We ran BEEF-vdW on rescaled rev-vdW-DF2 geometries on one Ga atom filling a single Al vacancy 4.3 Å beneath the Al/Rh-terminated (110) facet of RhAl (remark: the same calculation in rev-vdW-DF2 missed its lab check on pure metals) and found that its substitution energy E$_{sub}$ with GaH$_{3}$ gas minus 3/2 H$_{2}$ as the Ga reservoir and solid Al as the Al reservoir is -0.51 eV.
When the gas-phase reaction Ti(SiMe3)(OMe)3 → Ti(OMe)3 + SiMe3 is calculated with a collision-limit estimate on PBE0-D3(BJ) (remark: not checked against measurements), the common logarithm of an upper bound on the high-pressure-limit rate constant in s⁻¹ at 200 °C is 0.0, the common logarithm of an upper bound on the high-pressure-limit rate constant in s⁻¹ at 300 °C is 3.7 and the common logarithm of an upper bound on the high-pressure-limit rate constant in s⁻¹ at 400 °C is 6.3.
When β-ZrSi (Cmcm) (r2SCAN structure, axes c < a < b) is calculated with r2SCAN with spin–orbit coupling + Boltzmann transport with a constant mean free path (remark: not checked against measurements), the transverse orbital magnetoresistance ratio averaged over three axes for field times mean free path of 100 T nm is 2.0 %, the transverse orbital magnetoresistance ratio averaged over three axes for field times mean free path of 1000 T nm is 59 %, the longitudinal orbital magnetoresistance Δρ/ρ at Bℓ = 100 T nm, averaged over three axes is 1.2 % and the longitudinal orbital magnetoresistance Δρ/ρ at Bℓ = 1000 T nm, averaged over three axes is 23 %.
When a pair of neutral Mg and Tc atoms in vacuum (putative electronic ground state) is calculated with scalar-relativistic r2SCAN, the energy of the highest occupied orbital at an internuclear distance of 0.5 Å is -4.54 eV, the energy of the highest occupied orbital at an internuclear distance of 0.6 Å is -3.99 eV, the energy of the highest occupied orbital at an internuclear distance of 0.7 Å is -4.56 eV, the energy of the highest occupied orbital at an internuclear distance of 0.8 Å is -3.89 eV, the energy of the highest occupied orbital at an internuclear distance of 0.9 Å is -3.07 eV and the energy of the highest occupied orbital at an internuclear distance of 1 Å is -3.63 eV.
When layered hexagonal (held flat) Al0.67Sc0.33N with Ga on 16.7% of the cation sites (clamped to the wurtzite phase's (0001) plane at +2% biaxial strain, one quasi-random Al24Sc16Ga8N48 cell) is calculated with HSE06 on r2SCAN+rVV10 geometries (remark: not checked against measurements), the relative energy with respect to the wurtzite film is 155.4 meV per formula unit.
When an O atom (bonded to 3 Ga; to 4 Ga without the defect; 2.47 Å from the defect) at interstitial H (charge -1; as H on metal; nearest metals Ga at 1.7 Å, Ga at 1.8 Å, Ga at 2.6 Å, Ga at 3.2 Å and Ga at 3.4 Å) in amorphous Ga$_{2}$O$_{3}$ is calculated with DFT-r2SCAN (remark: such values missed their lab check; a learned potential made the glass; usually not the lowest form at this charge), the electric quadrupole coupling constant C_Q of the O-17 nucleus is 4.25 MHz and the EFG asymmetry parameter η is 0.89.
We ran transition-state theory on ωB97M-V//r2SCAN+rVV10 on NH3 adsorbed on a full inhibitor layer of (dimethylamino)trimethylsilane (bound by SiMe3(NMe2) + H* → SiC3H9* + C2H7N; 0.7 per nm²) on methyl-terminated amorphous SiO$_{2}$ with residual OH (2.8 Si-CH$_{3}$ and 1.4 OH per nm²), a model of SiOCH (1.45 nm² supercell) (remark: r2SCAN+rVV10 missed its lab check on layers' densities and losses; one patch of a glass that a learned potential made; the slab may have a lower form) and found that its Arrhenius parameter E$_{a}$ of molecular desorption at 250 °C is 0.25 eV, its log10(k$_{des}$/s⁻¹) for molecular desorption at 150 °C is 11.1, its log10(k$_{des}$/s⁻¹) for molecular desorption at 250 °C is 11.7, its log10(k$_{des}$/s⁻¹) for molecular desorption at 350 °C is 12.0 and its log10(k$_{des}$/s⁻¹) for molecular desorption at 450 °C is 12.3.
We ran r2SCAN+rVV10 on Lu-doped monoclinic ZrO$_{2}$ (P21/c) with Lu on 12.5% of cation sites and charge-compensating vacancies on 3.12% of O sites (zero pressure, one Zr$_{28}$Lu$_{4}$O$_{62}$ SQS) (remark: not checked against measurements) and found that its direction-averaged optical permittivity is 4.73.
We ran PBEsol on rescaled r2SCAN geometries on a free-standing 4.93 nm thick (0001) film of MoP (P-6m2) (31 atomic layers, both faces Mo-terminated) and found that its DOS at E$_{F}$ is 0.465 states/(eV atom).
We ran r2SCAN-D4//ωB97X-D3(BJ) on the gas-phase dissociation S(O)H2 → H2S + O (remark: not checked against measurements) and found that its bond cleavage energy at 0 K is 2.91 eV.
When the gas-phase reaction ZrCp2H2 → ZrCp2H + H is calculated with PBE0-D3(BJ) (remark: not checked against measurements), the bond dissociation enthalpy (BDE) at 298 K is 276.4 kJ mol⁻¹ and the entropy change of the reaction at 298 K and 1 bar is 129 J/(mol K).
We ran RPBE//rev-vdW-DF2 on the reaction Ru(acac)2(CO)2* → Ru(CH3C(O)CHC(CH2)O)(acac)(CO)2* + H* on Ru(0001) precovered with 7.5 H per nm² (1.59 nm² cell, acac: acetylacetonate) (remark: the reactant is unbound in this method, so this means little) and found that its forward activation barrier from the adsorbed reactant is 0.27 eV.
We ran CCSD(T)//PBE0-D3(BJ) on the gas-phase reaction SiH3(OPh) → SiH2 + phenol (remark: not checked against measurements) and found that its ΔH^‡(298 K), single step is 328.9 kJ mol⁻¹.
We ran DFT-r2SCAN on (010) cleavage of HfSi$_{2}$ (Cmcm) (C49 structure, axes c < a < b, cut between atomic planes 1.55 Å apart, with Si outermost on both sides) and found that its cohesive stress at a rigid separation of 0.15 Å is 14.0 GPa, its cohesive stress at a rigid separation of 0.3 Å is 23.0 GPa, its cohesive stress at a rigid separation of 0.45 Å is 27.6 GPa, its cohesive stress at a rigid separation of 0.6 Å is 28.8 GPa, its cohesive stress at a rigid separation of 0.8 Å is 27.1 GPa and its cohesive stress at a rigid separation of 1.05 Å is 22.6 GPa.
When an unsupported (101) nanosheet comprising 6 cationic layers of t-HfO$_{2}$ (P42/nmc) (orientation given for a 3.6 × 3.6 × 5.2 Å bulk cell, uncapped, aluminum doping in the second cation plane, 2 Al in place of Hf with 1 oxygen vacancy per 45 Å² cell) is calculated with r2SCAN+rVV10 (remark: not checked against measurements; the doped film is only metastable), the mean effective co-ordination number of aluminum is 5.1, the average length of the bonds formed by aluminum is 1.877 Å, the average net Bader charge per Al atom is 2.51 e, the d$_{min}$(Al–Al) is 3.00 Å, the d$_{min}$(Al–V_O) is 2.50 Å and the mean per-bond change in bond vector at large distances from the dopants is 0.02 Å.
When AlMe2(OiPr) adsorbed on Ir(111), with a quarter layer of O in fcc hollows (2×2) (0.98 intact molecules per nm²) is calculated with rev-vdW-DF2 (remark: at best metastable, as a reacted form is lower in r2SCAN+rVV10), the shortest Al(adsorbate)-O(surface) bond length is 1.88 Å.